Calculated properties

Within DFT-r2SCAN, an added Li atom in a-Ru50Ti50 (initially placed in the largest voids and relaxed, averaged over sites) (remark: a learned potential made the glass) is found to have a QTAIM charge of Li at the saddle point of the hop with the smallest migration barrier of 0.80 e, a VB(Li) at the TS of the lowest-Ea hop of 3.0 Å³, a magnetic moment of Li at the saddle point of the lowest-barrier hop of 0 μB and a shortest interatomic distance to Li at the saddle point of the minimum-barrier jump of 2.37 Å.

The point defect Li_Pt in cubic PtAl2 (platinum dialuminide) [Fm-3m, no. 225] was studied in DFT-r2SCAN, where its net Bader charge of lithium equals 0.79 e, its magnetic moment on the Li atom equals 0 μB, its relaxation volume equals 2.5 Å³ and its nearest Li–Al separation equals 2.62 Å.

Within DFT-r2SCAN, the point defect Li_Ni in cubic NiSi2 (nickel disilicide) [Fm-3m, no. 225] is found to have a net Bader charge of lithium of 0.79 e, a magnetic moment on the Li atom of 0 μB, a relaxation volume of 4.3 Å³ and a nearest Li–Si separation of 2.35 Å.

Within DFT-r2SCAN, an extra Li atom in amorphous Ni60Nb40 (relaxed from the largest voids, mean over sites) (remark: a learned potential made the glass) is found to have a QTAIM charge of Li at the saddle point of the hop with the smallest migration barrier of 0.80 e, a VB(Li) at the TS of the lowest-Ea hop of 2.7 Å³, a magnetic moment of Li at the saddle point of the lowest-barrier hop of 0 μB and a shortest interatomic distance to Li at the saddle point of the minimum-barrier jump of 2.19 Å.

Within r2SCAN (VASP), interstitial Li at the (3,1) single Shockley stacking fault on the (0001) plane of hexagonal SiC (silicon carbide) [P63mc, no. 186] (4H polytype, Zhdanov stacking sequence running towards the silicon face, in the +1 charge state) is found to have a q_Bader(Li) at the lowest-energy site near the fault centre of 0.8 e and a shortest Li-C distance on the lowest site near the fault's middle of 1.889 Å.